Calculated properties

CaRhN (P4/mmm) by DFT (PBEsol) (remark: without LO-TO splitting) => highest-frequency Γ mode without LO–TO splitting 840 cm-1
Zr3Ti2N5 (Immm) by DFT (PBEsol) (remark: without LO-TO splitting) => highest-frequency Γ mode without LO–TO splitting 556 cm-1
ZrPdAg (P63/mmc) by PET-OMAD-S (machine-learned potential) (remark: without LO-TO splitting) => highest-frequency Γ mode without LO–TO splitting 187 cm-1
In4GaTe5 (Immm) by DFT (PBEsol) (remark: without LO-TO splitting) => highest-frequency Γ mode without LO–TO splitting 122 cm-1
Fe3Ge2 (R-3m) by DFT (PBEsol) (remark: without LO-TO splitting) => highest-frequency Γ mode without LO–TO splitting 343 cm-1
RbKSb2S4 (C2) by DFT (PBEsol) (remark: without LO-TO splitting) => highest-frequency Γ mode without LO–TO splitting 327 cm-1
Ba3WO6 (C2/m) by PET-MAD-S 1.6 (machine-learned potential) (remark: without LO-TO splitting) => highest-frequency Γ mode without LO–TO splitting 798 cm-1
Y3GaSe2 (Immm) by MACE-MPA-0 (machine-learned potential) (remark: without LO-TO splitting) => highest-frequency Γ mode without LO–TO splitting 181 cm-1